DFT results

Formula & Space group & System & experimental value & Functional & Remark & Result \\
\hline
aluminum(110) slab & Fm$\bar{3}$m, cubic & film 5.6 angstroms in thickness & Al (Fm-3m): mean surface energy = 1.14 J/m² (at 23-32% of melting temperature, possibly oxidized surface, void annealing) & PET-MAD-S 1.6 (machine-learned potential) & - & surface energy σ 1.0 J m⁻² \\
ordered Al$_{0.5}$Ga$_{0.5}$N(11$\bar{2}$0) slab & P3m1, trigonal & film 7.9 angstroms in thickness & - & HSE06@PBE & - & conduction band minimum below the vacuum level 3.3 eV \\
Mg$_2$Cd$_2$ZnHgTe$_6$ & C2, monoclinic & - & - & DFT (LDA) & - & B$_0$ 45 GPa \\
KFe$_2$As$_2$ & I4/mmm, tetragonal & - & - & AM05 & - & magnetic moment 0.3 μ_B/atom \\
Fe$_2$Pt$_3$Ni(001) slab & P2/m, monoclinic & film 13.2 angstroms in thickness & - & DFT-PBE & - & magnetic moment 1.3 μ_B/atom \\
Ge$_2$N$_2$O(010) slab & Cmc2$_1$, orthorhombic & film 5.8 angstroms in thickness & - & HSE06@PBE & - & conduction band minimum below the vacuum level 4.7 eV \\
ScAgGe & - & (10$\bar{1}$0) slab, ≈8-Å-thick layer, indices in the ordered crystal's lattice basis & - & DFT (LDA) & doubtful & workfunction 4.1 eV \\
WNbO$_4$ & Cmmm, orthorhombic & - & - & DFT-r2SCAN & - & enthalpy of formation -2.4 eV per atom \\
ordered In$_{0.75}$Ga$_{0.25}$Se$_{0.25}$S$_{0.75}$ & Pm, monoclinic & - & - & PBE+D3(BJ) & doubtful & average ε$_∞$ 7.439 \\
lanthanum copper oxyselenide & P4/nmm, tetragonal & neutral Cu on the Se site, relative to the pure elements, supercell of 32 atoms & - & DFT-r2SCAN & - & formation enthalpy 3.9 eV \\
ordered Si$_{0.5}$Sn$_{0.5}$ & Ama2, orthorhombic & Si-site Al (3-fold site), sublattice concentration 1/16 & - & PET-MAD-S 1.6 (machine-learned potential) & - & substitution energy E$_{sub}$ -0.5 eV \\
Si3CGe2 & P3m1 & neutral Si vacancy (next to 4 Ge), 24-atom cell, from the pure elements & - & PET-OMat-S (machine-learned potential) & - & formation enthalpy 1.3 eV \\
rock-salt tin telluride & Fm$\bar{3}$m, cubic & - & band gap = 0.18 eV (NaCl type, at L) & r2SCAN+rVV10 & doubtful: the gap is so narrow that the bands may be crossed or inverted & computed band gap 0.0 eV \\
ScZn$_2$Te$_3$H(11$\bar{2}$0) slab & P$\bar{6}$m2, hexagonal & film 7.8 angstroms in thickness & - & DFT-PBEsol & - & surface energy σ 0.2 J m⁻² \\
SnSi$_{11}$ & C2, monoclinic & - & - & GFN1-xTB (tight binding) & - & average volume per atom 23 Å³ per atom \\
SrAlGeH(11$\bar{2}$0) slab & P3m1, trigonal & film 8.5 angstroms in thickness & - & DFT-PBEsol & - & E$_{vac}$ − E$_{VBM}$ 4.0 eV \\
Sn$_3$PtSe$_8$ & P$\bar{3}$m1, trigonal & - & - & r2SCAN+rVV10 & doubtful: two programs disagree under rev-vdW-DF2 & c lattice constant 24.06 Å \\
PtPdSi$_2$ & P2$_1$/m, monoclinic & Si-site Ge (site 1 of 2), (010) biaxial strain ε$_∥$ = -3% (ordered-cell indexing), 1 of 16 sublattice sites & - & DFT-PBEsol & - & substitution energy E$_{sub}$ 0.4 eV \\
NaBiSSe & R3m & (11-20) surface, 8.3 Å film & - & LAK & - & conduction band minimum below the vacuum level 3.0 eV \\
VNbC2 & P4/mmm & (110) surface, 4.4 Å film & - & DFT-PBE & - & D(E) averaged from about 0.2 eV below to about 0.2 eV above E$_F$ 0.499 states/eV per atom \\
MoVS$_4$ & P$\bar{6}$m2, hexagonal & Mo-site Nb, sublattice concentration 1/4 & - & PBE+D3(BJ) & - & a-axis lattice constant 3.169 Å; c lattice constant 11.71 Å; ⟨d$_{NN}$⟩ (dopant site, 6-fold coordination) 2.431 Å; volume change per atom 0.781 % \\
IrCoAl$_2$ & - & (110) slab, ≈8 Å thick, Al → Ag substitution at the outermost Al sites & - & DFT-PBEsol & - & D(E) averaged from about 0.2 eV below to about 0.2 eV above E$_F$ 0.998 states/eV per atom; spin polarisation in the vicinity of the Fermi level -39.40 %; max. atomic spin moment m$_s$ 1.471 μ_B \\
tetragonal strontium magnesium tungstate & - & - & - & DFT-PBE & - & average volume per atom 13 Å³ per atom \\
MgTa2O6 & P42/mnm & Mo substituting for Ta, 1 in 8 & - & DFT-PBE & - & total spin magnetic moment of the cell 0.999 μ_B \\
CoAgCu2 & P4/mmm & (110) surface, 3.8 Å film & - & EAM (force field) & - & surface energy σ 1.5 J m⁻² \\
CdZn$_5$O$_6$ & Pmm2, orthorhombic & Zn-site Ni (site 1 of 3), sublattice concentration 1/10 & - & vdW-DF-cx & - & total spin magnetic moment of the cell 2.062 μ_B; max. atomic spin moment m$_s$ 1.579 μ_B \\
Si$_2$CGe(11$\bar{2}$0) slab & P3m1, trigonal & film 5.2 angstroms in thickness & - & PW91 & - & workfunction 5.0 eV \\
alpha-quartz germanium dioxide(0001) slab & P3$_2$21, trigonal & film 11.4 angstroms in thickness & - & RPBE & - & E$_{vac}$ − E$_{VBM}$ 8.1 eV \\
InGaAl4N6 & Cm & - & - & DFT-PBEsol & - & isotropic shear modulus μ (Hill approximation) 100.2 GPa; Young's modulus E in the Hill approximation 254.7 GPa; frequency of the highest optical mode at Γ in the computed cell 794.7 cm^-1; ΔH$_{mix}$ relative to GaAl$_2$N$_3$ (Cmc21) and InAl$_2$N$_3$ (Cmc21) 11.63 meV/atom; isotropic Poisson ratio (VRH) 0.271; H$_V$ (empirical estimate) 15.12 GPa \\
ordered Hf$_{0.5}$Ti$_{0.5}$O$_2$(010) slab & P2$_1$2$_1$2, orthorhombic & film 10.2 angstroms in thickness & - & HSEsol & - & conduction band minimum below the vacuum level 3.4 eV \\
InGaAs2 & Pmn21 & - & - & PET-OMat-S (machine-learned potential) & - & average volume per atom 27 Å³ per atom \\
GaAl2Sb3 & P3m1 & - & - & MACE-MPA-0+D3(BJ) (machine-learned potential) & - & enthalpy of formation -0.1 eV per atom \\